Computed values

K₂BaSrI₆ (space group R3), under biaxial strain of -1% in the (0001) plane | DFT (r2SCAN) | lattice constant a: 8.663 Å | lattice constant c: 23.22 Å | density: 3.514 g/cm³ | mean distance to the nearest neighbour: 3.346 Å | shortest distance from Ba to its first shell of neighbours: 3.419 Å | longest distance from Ba to its first shell of neighbours: 3.478 Å
V2S3 (space group R-3c), at 2 GPa | DFT (r2SCAN) | lattice constant a: 5.651 Å | lattice constant c: 16.61 Å | density: 4.294 g/cm³ | mean distance to the nearest neighbour: 2.319 Å | shortest distance from V to its first shell of neighbours: 2.319 Å | longest distance from V to its first shell of neighbours: 2.372 Å; vs expt.: V2S3 (phase not stated) at ambient pressure: density = 4.72 g/cm³ (294 K)